| compound | space group | case | functional | work function [eV] | measured |
|---|---|---|---|---|---|
| 4H-Ag | P63/mmc | (10-11) surface, 11.4 Å film | DFT (r2SCAN) | 4.32 | Ag (phase not stated): work function 4.5 eV (W0 in W = W0 + alpha T, extrapolated to 0 K, thermionic emission) |